DFT results

reaction Ta((CH3)3CN)(CH3NCH2)(N(CH3)2)2* → Ta((CH3)3CN)(N(CH3)2)2* + CH3NCH2* on Al-terminated Al3Ta(110)
functional: harmonic transition-state theory on r2SCAN+rVV10//rev-vdW-DF2
remark: the same calculation in rev-vdW-DF2 missed its lab check on barriers; the saddle has no imaginary mode on a rigid slab
log10 of the forward rate constant in s⁻¹ at 200 °C: 0.8
log10 of the forward rate constant in s⁻¹ at 300 °C: 3.2
log10 of the forward rate constant in s⁻¹ at 400 °C: 4.8
log10 of the site-normalized backward rate constant in s⁻¹ at unit coverages, 300 °C: 4.4

Mo(NH3)(CO)2* → Mo(CO)2* + NH3* on the Mo/N-terminated β-Mo2N(001) surface
functional: harmonic transition-state theory on optB88-vdW//rev-vdW-DF2
remark: the same calculation in rev-vdW-DF2 missed its lab check on barriers; the surface itself rearranges
log10 of the forward rate constant in s⁻¹ at 200 °C: 0.6
log10 of the forward rate constant in s⁻¹ at 300 °C: 3.0
log10 of the forward rate constant in s⁻¹ at 400 °C: 4.6

dissociation of adsorbed CH3NHCH2CH into adsorbed CH3NHCH2C and H on Ni(111)
functional: harmonic transition-state theory on optB88-vdW//rev-vdW-DF2
remark: the same calculation in rev-vdW-DF2 missed its lab check on barriers
log10 of the forward rate constant in s⁻¹ at 200 °C: 9.5
log10 of the forward rate constant in s⁻¹ at 300 °C: 10.2
log10 of the forward rate constant in s⁻¹ at 400 °C: 10.6
log10 of the site-normalized backward rate constant in s⁻¹ at unit coverages, 300 °C: 7.8

dissociation of adsorbed CH3C into adsorbed CH2C and H on Ru(10-15)
functional: harmonic transition-state theory on r2SCAN+rVV10//rev-vdW-DF2
remark: the same calculation in rev-vdW-DF2 missed its lab check on barriers
log10 of the forward rate constant in s⁻¹ at 200 °C: 8.5
log10 of the forward rate constant in s⁻¹ at 300 °C: 9.1
log10 of the forward rate constant in s⁻¹ at 400 °C: 9.6
log10 of the site-normalized backward rate constant in s⁻¹ at unit coverages, 300 °C: 3.8